DFT results

Within MS2, trigonal Pd2ZrO6 (#162) is found to have a hole mass (harmonic mean over directions) of 1.448 m_e.

Within PBEsol+D3, monoclinic H8NC3Cl (#14) (+2.4% strain along the [010] axis, no transverse cell relaxation) is found to have a hole mass (harmonic mean over directions) of 3.913 m_e.

Within rev-vdW-DF2, orthorhombic CuHS (#39) is found to have a hole mass (harmonic mean over directions) of 0.594 m_e, a shear modulus (Hill average) of 7.54 GPa, a Young's modulus (Hill average) of 19.89 GPa and a Poisson's ratio (Hill average) of 0.319.

monoclinic Zn2Cd2Se3Te (#5) (biaxially strained by -1% in the (001) plane) was studied in r2SCAN meta-GGA (remark: doubtful: the result may have an error that comes from the set-up or the analysis), where its hole mass (harmonic mean over directions) equals 0.255 m_e.